{"compound": "tetragonal Fe9PtNi2", "space_group": "P4/mmm", "method": "DFT-PBEsol", "cell parameter a [Å]": 3.908, "c-axis lattice parameter [Å]": 9.083, "mass per unit volume [g cm⁻³]": 9.759, "average nearest-neighbor distance [Å]": 2.445, "minimum distance from Fe to its nearest neighbors [Å]": 2.409, "maximum first-shell bond length around iron [Å]": 3.083}
{"compound": "orthorhombic Al3PAs2", "space_group": "Imm2", "method": "DFT-PBE", "reciprocal of the direction-averaged inverse hole effective mass [m_e]": 0.269, "Voigt–Reuss–Hill shear modulus [GPa]": 42.14, "polycrystalline Young's modulus (Hill) [GPa]": 105.8, "Poisson's ratio νH in the Hill approximation": 0.256, "theoretical Vickers hardness (Hv, empirical model) [GPa]": 6.363}